Calculated properties

crystal & space group & system & method & remark & result \\
\hline
W & Im-3m & Mn migration by the vacancy mechanism, path: the lowest for long-range travel, on W's site, paired with a vacancy of W & PBEsol & this method missed its lab check & activation volume for migration (positive when the barrier increases with pressure) -0.3 Å³; rate of change of the diffusion barrier with equibiaxial tensile strain in the (110) plane, lowest value over orientations -57 meV/%; maximum ∂E$_{m}$/∂ε$_{biax}$ over orientations, (110) plane, tensile strain positive 69 meV/%; (∂E$_{m}$/∂ε)_min over orientations, uniaxial stress along [100], tension positive 1 meV/%; upper limit over orientations of the slope of hopping barrier versus tensile strain, uniaxial loading along [100] 4 meV/% \\
theta-Al$_{2}$O$_{3}$ & - & Ni interstitial migration, path: the lowest for long-range travel along one line, charge +2 & r2SCAN & a rival form or path lies close; not checked against measurements & activation volume for migration (positive when the barrier increases with pressure) 1.0 Å³ \\